Calculated properties

With DFT (r2SCAN), we obtain for S on Si's site with added H near the interface of SiO2 on Si0.75Ge0.25(001) strained to Si (3.9 Å into the Si0.75Ge0.25 from interface 1) (remark: one site in one model; shallow levels aren't counted) a stable charge with the Fermi level at the VBM of Si0.75Ge0.25 of 1 e and a stable charge with the Fermi level at the CBM of Si0.75Ge0.25 of 0.00 e.